[r2SCAN+rVV10] Li3Mg2Sn3 [C2/m]: volume per atom = 21.6 Å^3/atom